Calculated properties

monoclinic ZrO₂ [P2₁/c], (001) biaxial strain, ε = +0.75%
functional: DFT-PBE
maximum distance from O to its first-shell neighbors: 2.306 angstrom
(001) out-of-plane strain: -0.670 %

ordered Hf₀.₂₅Ti₀.₇₅O₂ [C222], 16 GPa
functional: DFT-PBEsol
maximum distance from O to its first-shell neighbors: 2.063 angstrom
ΔV/V: -7.656 %